Computed values

- Zn6S3SeTe2 (space group Cm), neutral Zn vacancy (site 3 of 6), 24-atom cell, from the pure elements: r2SCAN defect formation energy 3.2 eV
- LaFeAl11 (space group P-1), neutral interstitial H atom, 26-atom cell, from the pure elements: r²SCAN+SOC (remark: doubtful: it includes the strain energy of another functional's geometry) defect formation energy 0.2 eV
- Y3Ir2In4 (space group P-6), neutral interstitial H atom, 27-atom cell, from the pure elements: MACE-MPA-0 (machine-learned potential) defect formation energy -0.4 eV
- Ti3InN2 (space group P6_3/mmc), neutral In vacancy, 48-atom cell, from the pure elements: HSE06 (remark: doubtful: it includes the strain energy of another functional's geometry) defect formation energy 1.9 eV